First-principles data

La3RhAg2In3 (P-62m), (10-10) surface, 19.5 Å film by PBEsol => work function 2.85 eV
monoclinic Nb₂S₅Se₃W₂ (Pm), Te on the Se site (Te_Se) (site 1 of 3), 1/6 substitution by GFN1-xTB (tight binding) => density of states within about 0.4 eV of the Fermi level 0.788 states/eV per atom
cubic CoGeMgRu(110) slab (F-43m), 6.3 Å thick film by r2SCAN => spin polarisation near the Fermi level -8.53 %, largest spin moment on one atom 1.608 μB
trigonal Hf₂Te₆Ti (P-31m) by r2SCAN+D3(BJ) => density 7.333 g/cm³, mean distance to the nearest neighbour 2.814 Å, lattice constant a 6.768 Å, lattice constant c 6.681 Å, mean distance from Ti to its 6 nearest neighbours 2.800 Å, mean distance from Hf to its 6 nearest neighbours 2.862 Å
tetragonal AlCu₂(001) slab (I4₁/amd), 11.1 Å thick film by HSE06 => work function 4.41 eV
trigonal AuPdSbSn(11-20) slab (P3m1), 6.3 Å thick film by PBEsol => density of states within about 0.2 eV of the Fermi level 0.666 states/eV per atom
SrThBr6 (Pmma) by PET-OMat-S+D3(BJ) (machine-learned potential) => volume 29.7 Å³ per atom
triclinic CuNbO₃(010) slab (P-1), 13.5 Å thick film by r2SCAN => surface energy 0.73 J/m²